First-principles data

Within r2SCAN ΔSCF, Al on Hf's site next to a vacancy of O in monoclinic HfO2 in P21/c (charge -1, on the O site with 4 Hf at 2.14 to 2.25 Å, atom: Hf with 6 O at 2.06 to 2.24 Å, 2.1 Å from the defect) (remark: such values missed their lab check, which had only other elements; the frozen core may make Hf's shifts 10 to 20% too large) is found to have a change in hafnium 4f binding energy from its perfect-crystal value of -0.98 eV, a Hf 4f initial-state CLS vs. defect-free bulk of -0.54 eV and a ΔE$_{B}$(Hf 4f) due to final-state effects (vs. the pristine host) of -0.44 eV.
A Hf atom (bonded to 6 O at 1.92 to 2.20 Å; 5.3 Å from the defect's centre; 1.2 Å into the monoclinic HfO2 from the interface) at interstitial H (charge +1; 1.5 Å into the amorphous SiO2 from the interface) in a stack of monoclinic HfO$_{2}$(001)/amorphous SiO$_{2}$ stack was studied in PBEsol ΔSCF on HSE06 geometries (remark: atoms' shifts narrowly missed their lab check; one small model of the interface; the frozen core made Hf's shifts 21% too large in test molecules), where its Hf 4f CLS vs. the average BE in the defect-free m-HfO$_{2}$ interior equals -0.04 eV, its frozen-orbital (initial-state) contribution to the Hf 4f BE shift relative to the mean line of the defect-free monoclinic HfO$_{2}$ interior equals -0.22 eV and its Hf 4f core-level shift due to final-state effects, taking as reference the mean line inside the defect-free monoclinic HfO$_{2}$ layer equals 0.18 eV.